Q: What does r²SCAN give for orthorhombic FeRu5Al6 (space group Immm, orthorhombic)?
A: The elastic constant (C44) is 143 GPa, the elastic constant (C55) is 105 GPa and the elastic constant (C66) is 127 GPa.

Q: What does r²SCAN give for orthorhombic MnCu4Ga (space group Cmmm, orthorhombic)?
A: The resistivity times mean free path along worst axis is 12.1 ×10⁻¹⁶ Ω m² and the spin polarisation of current is 52 %.

Q: What does r²SCAN give for tetragonal Rb2Na4Be2O5 (space group P4_2/mnm, tetragonal)?
A: The electron density of states mass is 0.42 m_e, the effective density of conduction states at 300 K is 6.9e+18 per cm³, the distance to the next conduction band is 1.31 eV, the hole mass is 16 m_e, the hole density of states mass is 14 m_e and the effective density of valence states at 300 K is 1.3e+21 per cm³.

Task: estimate the r²SCAN result for hexagonal SrPt3Cu2 (space group P6/mmm, hexagonal).
Answer: permittivity at 633 nm (ε1) -6.4 and permittivity at 633 nm (ε2) 26